Calculated properties

α-cristobalite SiO2(101) with 4.9 single silanols per nm², band of the O-H stretch of hydrogen-bonded OH bonded to Si (the lower in wavenumber of 2 such; one mode per cell) at the reacting site after the step Hf-O-H* + GaMe3 → Hf-O-GaMe2* + CH4 (earlier: HfCl4 binds at O-H and loses Cl as HCl, then H2O replaces the grafted group's Cl with OH, releasing HCl (three times)), 1.6 nm² cell
functional: rev-vdW-DF2
remark: such values missed their lab check in r2SCAN+rVV10; the product may have lower forms
harmonic vibrational frequency: 2921 cm^-1